{"compound": "TiMnCoSn", "space_group": "F-43m, no. 216", "method": "HSE06 hybrid DFT", "bulk modulus B [GPa]": 201}
{"compound": "SrBiFeNbO₆", "space_group": "R3, no. 146", "method": "PBEsol+SOC", "total magnetic moment per atom [μ_B/atom]": 0.4}